According to HSE06 on r2SCAN+rVV10 geometries, tetragonal Hf0.5Zr0.5O2 (P42/nmc) (film constrained in plane to the (001) net of the polar phase, biaxially strained by -3%, own lowest-energy orientation, alloy modeled by one Hf16Zr16O64 SQS) (remark: the same calculation in r2SCAN+rVV10 missed its lab check) has an energy relative to the polar Pca21 film of 12.5 meV per formula unit. According to r2SCAN+rVV10, polar o-Hf0.5Zr0.5O2 with 6.25% of the cations replaced by Ce (film constrained in plane to the (111) net of the polar phase, biaxially strained by -3%, own lowest-energy orientation, alloy modeled by one Hf15Zr15Ce2O64 SQS) (remark: not checked against measurements) has an energy relative to the polar Pca21 film of -0.7 meV per formula unit. At the r2SCAN+rVV10 level, Ge-substituted Pbca ZrO2 (antipolar orthorhombic), Ge/(all cations) = 6.25% (film constrained in plane to the (001) net of the polar phase, biaxially strained by +1%, own lowest-energy orientation, alloy modeled by one Zr30Ge2O64 SQS) (remark: not checked against measurements) shows an energy relative to the polar Pca21 film of 28.4 meV per formula unit. According to GGA-PBEsol, non-polar orthorhombic (Pbcn) HfO2 (clamped to the polar phase's (111) plane at +2% biaxial strain, in its own lowest orientation) (remark: not checked against measurements) has an energy relative to the polar Pca21 film of 53.1 meV per formula unit. At the HSE06 on r2SCAN+rVV10 geometries level, non-polar orthorhombic (Pbcn) HfO2 with Ba on 3.12% of the cation sites and compensating vacancies on 1.56% of the O sites (clamped to the polar phase's (111) plane at +3% biaxial strain, in its own lowest orientation, one quasi-random Hf31BaO63 cell) (remark: not checked against measurements) shows an energy relative to the polar Pca21 film of -4.4 meV per formula unit. At the GGA-PBEsol level, tetragonal (P42/nmc) ZrO2 with Gd on 6.25% of the cation sites and compensating vacancies on 1.56% of the O sites (clamped to the polar phase's (111) plane at -2% biaxial strain, in its own lowest orientation, one quasi-random Zr30Gd2O63 cell) (remark: the same calculation in r2SCAN+rVV10 missed its lab check; the polar phase is strongly distorted) shows an energy relative to the polar Pca21 film of -12.4 meV per formula unit. According to DFT-LDA, P42/nmc-phase Hf0.5Zr0.5O2 whose cation sites are 6.25% La and whose O sites are 1.56% vacant, the vacancies compensating the dopant (film constrained in plane to the (001) net of the polar phase, biaxially strained by -1%, own lowest-energy orientation, alloy modeled by one Hf15Zr15La2O63 SQS) (remark: the same calculation in r2SCAN+rVV10 missed its lab check) has an energy relative to the polar Pca21 film of 9.1 meV per formula unit. According to r2SCAN+rVV10, Hf0.5Zr0.5O2 with the monoclinic P21/c structure and 6.25% cationic substitution by Ge (film constrained in plane to the (001) net of the polar phase, biaxially strained by +2%, own lowest-energy orientation, alloy modeled by one Hf15Zr15Ge2O64 SQS) (remark: not checked against measurements) has an energy relative to the polar Pca21 film of -61.3 meV per formula unit.